W on the Al site at the coincidence interface between RuAl(110) and O-terminated α-quartz SiO2(0001), one solute atom per 1.26 nm², matched at 10:6 surface cells, rotated by 0°, SiO2 strained by 1.1% and -1% / r²SCAN (remark: not checked against measurements; an idealized interface, with no sites tried inside the SiO2; the partner has distorted; may not be fully relaxed; the host has moments that may be an artifact; the interface was relaxed in a higher electronic state) / solute binding energy at the most stable site relative to a substitutional site in bulk RuAl, negative if bound: 0.70 eV
Co substituting for Ru at the RuAl(110)/Ta-terminated WC-type TaN(0001) coincidence interface, substituting on the most compressed Ru site, one solute atom per 1.51 nm², matched at 6:10 surface cells, rotated by 24.7°, TaN strained by 1.6% and -0.5% / r²SCAN (remark: not checked against measurements; an idealized interface, with no sites tried inside the TaN) / segregation energy relative to a substitutional site in bulk RuAl (negative = favorable segregation): 0.07 eV
Ti_Ru substitutional defect at the coincidence-site interface of RuAl(110) and cubic (3C) SiC(111) with Si termination, substituting for Ru 3.2 Å from the interface plane, one solute atom per 1.64 nm², matched at 13:20 surface cells, rotated by 16.1°, SiC strained by 0.8% and -1.3% / r²SCAN (remark: not checked against measurements; an idealized interface, with no sites tried inside the SiC; the host has moments that may be an artifact) / segregation energy relative to a substitutional site in bulk RuAl (negative = favorable segregation): -0.08 eV
substitutional P on the Ru site at the Σ3 (112)[1-10] symmetric tilt grain boundary of CsCl-type RuAl, substituting for Ru 1.3 Å from the boundary plane, one solute atom per 0.87 nm² / r²SCAN (remark: not checked against measurements; the host has moments that may be an artifact) / segregation energy relative to a substitutional site in bulk RuAl (negative = favorable segregation): -0.93 eV